{"compound": "interstitial O close to the interface of Al2O3 on the As-terminated (001) surface of In0.5Ga0.5As", "system": "8.6 Å into the In0.5Ga0.5As from interface 1, the upper As-terminated (001) face of In0.5Ga0.5As against Al2O3, bonded to 1 As + 1 Ga at charge 0, bonded to 2 Ga + 2 In at charge -2", "method": "TASK", "remark": "one site in one model; shallow levels aren't counted", "stable charge across the gap of In0.5Ga0.5As [e]": 0.00}